{"compound": "iridium silicide (IrSi)", "space_group": "Pnma, no. 62", "system": "Ir excess of 0.2 at.%", "method": "r2SCAN + dilute-defect thermodynamics", "remark": "this method missed its lab check on diffusion in compounds; the perfect crystal would probably distort at 0 K; a lower path may exist; the crystal distorts easily, so it may depend on the cell; may not be converged with the cell's size", "apparent activation energy of b-axis diffusion at 300 °C, Ir vacancy mechanism, formation plus migration [eV]": 5.67, "total effective activation energy Qb for diffusion parallel to the b axis by the Si antisite/vacancy defect pair at 300 °C, sum of formation and migration terms [eV]": 10.32, "effective diffusion activation energy parallel to b at 300 °C, divacancy mechanism, including formation and migration terms [eV]": 4.71}